Simulation summary

Calculations on Ba24Bi15O60(NO4) (R3m, no. 160) with r2SCAN meta-GGA yield a volume of 18.2 Å³/atom.

Calculations on HoFe2Si2 (I4/mmm, no. 139) with r2SCAN meta-GGA yield a density of 7.18 g/cm³, an energy above competing phases of -39 meV/atom and a states at Fermi level of 0.28 per eV per atom.

Calculations on Ag2CdSiO4 (I-4, no. 82) with r2SCAN meta-GGA yield a shear modulus of 17 GPa and a Young's modulus of 49 GPa.

With a fit to the RPA's screening (on r²SCAN's bands), we obtain for Rb6HgS4 (P63mc, no. 186) an inverse range of the screening of 1.16 Å⁻¹.

Calculations on a Vac_Cu (q = 0) center in KCuSe (P63/mmc, no. 194) with r2SCAN meta-GGA yield a change of the net moment by a vacancy of 0.00 μB.

Calculations on MnSn4 (I4/mmm, no. 139) with r2SCAN meta-GGA yield a largest atomic moment of 3.74 μB, a magnetisation of 0.32 T, a size of the spin polarisation at Fermi level of 15 % and a lead of parallel spins over the best other order of 36 meV per magnetic atom.

With r2SCAN meta-GGA, we obtain for Cu15AgAl4 (P4/mmm, no. 123) a theoretical band gap of 0.00 eV.

Experiment gives SrO2 (tetragonal, I4/mmm) a density of 4.7 g/cm³. With r²SCAN+rVV10, we obtain for strontium peroxide (SrO2) (Pnma, no. 62) a density of 4.46 g/cm³, an energy above competing phases of 28 meV/atom and a cohesive energy of 4.69 eV/atom.

With r2SCAN meta-GGA, we obtain for CuBe8Al7Si8N24 (P1, no. 1) a largest atomic moment of 0.73 μB, a magnetisation of 0.00 T and a lead of parallel spins over the best other order of -1 meV per magnetic atom.

With r2SCAN meta-GGA, we obtain for Y32N31 (Pm-3m, no. 221) (non-spin-polarized) a volume of 14.9 Å³/atom.

Calculations on SrBiO3 (R3, no. 146) with r2SCAN meta-GGA yield a density of 6.96 g/cm³, an energy above competing phases of 38 meV/atom and a cohesive energy of 4.45 eV/atom.

Calculations on the SrCdSbH (01-13) surface (P3m1, no. 156) with r²SCAN+rVV10 yield a surface energy of 0.71 J/m2.